When Cs4TaIn5P8 (I222, #23) is calculated with HSE06 hybrid DFT, the theoretical bandgap energy is 1.88 eV.

We ran r2SCAN meta-GGA on the (001) surface of MgSO4 (I41/a) and found that its valence band maximum below the vacuum level is 8.14 eV.

We ran r2SCAN meta-GGA on the (001) surface of DyCo2B2 (I4/mmm) and found that its r2SCAN molecular adsorption energy of CH4 is -0.18 eV.

We ran r2SCAN meta-GGA on ZnAl2As2Te (Pmn2_1, #31) and found that its heat of formation is -0.58 eV per atom.

We ran r2SCAN meta-GGA on Heusler Ni2MnSn (Fm-3m) and found that its theoretical density is 8.86 g cm⁻³, its formation energy ΔEcp relative to the most competing phases is 11 meV per atom, its cohesive energy is 4.19 eV per atom and its density of states at the Fermi energy is 0.50 per eV per atom.

When ThMo6Se8 (R-3) is calculated with r2SCAN meta-GGA, the magnetic moment is 0.00 μB/atom.

When Y2CoCuSn2 (P2_1/m, #11) is calculated with r2SCAN meta-GGA, the magnetic moment is 0.00 μB/atom.

We ran r2SCAN meta-GGA on Fe16Ag2Ga5Te4 (P4/mmm) and found that its maximum magnetic moment on an individual atom is 2.88 μ_B, its volume magnetization μ0M is 0.00 T, its abs(P(EF)) is 0.00 % and its magnetic energy difference ΔE = E_other − EFM (lowest-energy other order) is -19 meV per magnetic atom.

We ran GW (G0W0 from r2SCAN) on corundum-type Mg4Ta2O9 (P-3c1) (start: r²SCAN) and found that its theoretical bandgap energy is 6.94 eV.

We ran r2SCAN meta-GGA on H_i in Zn17Hf18N36 (P3m1, #156) and found that its binding energy Eb of one inserted H atom is 2.27 eV, its lattice volume expansion due to a single hydrogen interstitial is 0.4 Å^3 and its total magnetic moment of the cell with one extra H atom relative to the pristine cell is 0.00 μ_B.

When NaMgHf3Zr (P-3m1, #164) is calculated with r2SCAN meta-GGA, the mean atomic volume is 24.0 Å³ per atom.

When Co16Si15As (P1, #1) is calculated with r2SCAN meta-GGA, the theoretical density is 7.02 g cm⁻³, the formation energy ΔEcp relative to the most competing phases is 35 meV per atom, the cohesive energy is 5.07 eV per atom and the density of states at the Fermi energy is 0.17 per eV per atom.